Calculated properties

Q: What does rigid-ion Morse (force field) give for wollastonite-type CaGeO₃ (ε_biax = +2.4% in the (001) plane, all other strains zero)?
A: The energy relative to the unstrained cell is 9.629 meV/atom and the mean in-plane stress, positive in tension is 4.242 GPa.